{"compound": "orthorhombic Ta2TiGe2Si4", "space_group": "C222", "method": "optB88-vdW", "density of states within about 0.4 eV of the Fermi energy [states/eV per atom]": 0.296, "enthalpy of mixing ΔH_mix from the C222 end members Ta3Ge2Si4 and Ti3Ge2Si4 [meV/atom]": -25.78}
{"compound": "tetragonal Si2CGe", "space_group": "P-4m2", "method": "r2SCAN+D3(BJ)-ATM+SOC", "density of states within about 0.4 eV of the Fermi energy [states/eV per atom]": 0.161}
{"compound": "rhombohedral Mg4InSb", "space_group": "R-3m", "system": "neutral Mg on the In site (MgIn), 24-atom cell", "method": "DFT-PBEsol", "density of states within about 0.4 eV of the Fermi energy [states/eV per atom]": 0.277}
{"compound": "cubic RuPtAl2", "space_group": "Fm-3m", "system": "substitutional Ga on the Al site (GaAl), 6.25% Ga", "method": "DFT-PBEsol", "remark": "doubtful", "density of states within about 0.4 eV of the Fermi energy [states/eV per atom]": 0.328}
{"compound": "tetragonal InB2P2As", "space_group": "I-4m2", "system": "substitutional Te on the P site (TeP), 1 in 10", "method": "WC", "density of states within about 0.4 eV of the Fermi energy [states/eV per atom]": 0.142}
{"compound": "ZrCuSiAs", "space_group": "P4/nmm", "method": "DFT-PBEsol", "density of states within about 0.4 eV of the Fermi energy [states/eV per atom]": 0.216}
{"compound": "monoclinic SnGeSe4", "space_group": "P2/m", "method": "optB88-vdW", "density of states within about 0.4 eV of the Fermi energy [states/eV per atom]": 0.285}
{"compound": "tetragonal MgAgSb", "space_group": "I-4m2", "system": "under +1.2% of biaxial strain in the (001) plane", "method": "DFT (LDA)", "density of states within about 0.4 eV of the Fermi energy [states/eV per atom]": 0.157}
{"compound": "orthorhombic NbPS", "space_group": "Immm", "system": "neutral S on the Nb site (SNb), 30-atom cell", "method": "DFT-r2SCAN", "density of states within about 0.4 eV of the Fermi energy [states/eV per atom]": 0.332}
{"compound": "tetragonal WSi2", "space_group": "I4/mmm", "system": "neutral W vacancy defect (VW), under -2.4% of biaxial strain in the (001) plane, 27-atom cell", "method": "revPBE", "density of states within about 0.4 eV of the Fermi energy [states/eV per atom]": 0.171}
{"compound": "monoclinic IrPtPd2Si4", "space_group": "Pm", "system": "substitutional Cd on the Pd site (CdPd) (next to 2 Pd, 2 Pt and 6 Si), 25% Cd", "method": "DFT-r2SCAN", "density of states within about 0.4 eV of the Fermi energy [states/eV per atom]": 0.243}
{"compound": "monoclinic W3ReS6Se2", "space_group": "Cm", "system": "substitutional P on the Se site (PSe) (next to 2 Re and 1 W), 25% P", "method": "PBE+D3(BJ)", "remark": "doubtful", "density of states within about 0.4 eV of the Fermi energy [states/eV per atom]": 0.157}
{"compound": "rhombohedral Zr6CN3", "space_group": "R3", "system": "substitutional S on the N site (SN) (site 3 of 3), 1 in 9", "method": "DFT-PBE", "density of states within about 0.4 eV of the Fermi energy [states/eV per atom]": 0.528}
{"compound": "rhombohedral Mg2Sn2As3", "space_group": "R3m", "method": "PW91", "density of states within about 0.4 eV of the Fermi energy [states/eV per atom]": 0.367}
{"compound": "monoclinic Ti2Ta2Si3Ge", "space_group": "Pm", "system": "substitutional As on the Ge site (AsGe), 1 in 4", "method": "DFT-r2SCAN", "density of states within about 0.4 eV of the Fermi energy [states/eV per atom]": 0.507}
{"compound": "hexagonal TaC", "space_group": "P6_3mc", "method": "DFT-PBE", "density of states within about 0.4 eV of the Fermi energy [states/eV per atom]": 0.405}